Calculated properties

Task: estimate the PBE0-D3(BJ) result for the gas-phase reaction Ta(NtBu)Cl3 → Ta(NtBu)Cl2 + Cl.
Answer: Ta-Cl internuclear distance to the outgoing ligand in the undissociated reactant 2.286 Å, total Mayer-Wiberg bond order to the leaving ligand 0.95, relaxed force constant of the breaking bond 266 N/m, net charge on the dissociating ligand in the undissociated reactant from Bader analysis -0.59 e and unrelaxed electronic dissociation energy 507 kJ/mol

Task: estimate the PBE0-D3(BJ) result for the gas-phase reaction TaCl2(NH2)3 → TaCl(NH2)3 + Cl.
Answer: Ta-Cl internuclear distance to the outgoing ligand in the undissociated reactant 2.350 Å, total Mayer-Wiberg bond order to the leaving ligand 0.84, relaxed force constant of the breaking bond 185 N/m, net charge on the dissociating ligand in the undissociated reactant from Bader analysis -0.63 e and unrelaxed electronic dissociation energy 510 kJ/mol